Calculated properties

Co6 Ni1 Pd1 [Pm, #6], Pm order with 67% unlike pairs | SevenNet-0 (machine-learned potential) | Voigt–Reuss–Hill shear modulus: 65.48 GPa | Hill Young's modulus E_H: 174.6 GPa | Γ-point frequency of the computational cell's topmost phonon branch: 290.7 1/cm | energy per atom referenced to the Pmm2 atomic arrangement: -5.362 meV per atom | Poisson's ratio (Voigt–Reuss–Hill average): 0.333 | v_L (polycrystal): 5.257 km/s
Co6 Mn1 Pd5 [Cmmm, #65] | PET-OMat-S (machine-learned potential) | Voigt–Reuss–Hill shear modulus: 69.17 GPa | Hill Young's modulus E_H: 171.7 GPa | Poisson's ratio (Voigt–Reuss–Hill average): 0.241 | v_L (polycrystal): 4.514 km/s | v_t (polycrystal): 2.637 km/s | elastic Debye temperature θ_D: 369.5 K
Hf2V3Rh [R-3m] | SevenNet-0 (machine-learned potential) | Voigt–Reuss–Hill shear modulus: 24.65 GPa | Hill Young's modulus E_H: 70.48 GPa | elastic modulus C11: 196.7 GPa | elastic modulus C12: 146.5 GPa | elastic modulus C13: 146.3 GPa | elastic modulus C33: 238.3 GPa
Pd5 Zn1 [C2/m, #12] | PET-OMat-S (machine-learned potential) | Voigt–Reuss–Hill shear modulus: 41.49 GPa | Hill Young's modulus E_H: 114.3 GPa | Poisson's ratio (Voigt–Reuss–Hill average): 0.378 | v_L (polycrystal): 4.391 km/s | v_t (polycrystal): 1.946 km/s | elastic Debye temperature θ_D: 264.6 K